DFT results

Crystal; System; Theory; Remark; Static electronic polarizability (αxx + αyy + αzz)/3 [Å³]
gaseous SrI2; name: strontium diiodide; ωB97M-V without VV10//ωB97X-D3(BJ); not checked against measurements; 16.3